Calculated properties

ωB97M-V//ωB97X-D3(BJ) run on gaseous Pt(PF3), name: (trifluorophosphine)platinum finished: Pt 6s character of the added electron's orbital in the geometry-optimised anion = 51 %, P 3s character of the added electron's orbital in the geometry-optimised anion = 16 %, Pt 5d character of the added electron's orbital in the geometry-optimised anion = 7 %, share of the attached electron's orbital in the relaxed anion not accounted for by the isolated atoms' occupied shells = 21 %, RMS orbital radius of the additional electron in the relaxed negative ion = 2.1 Å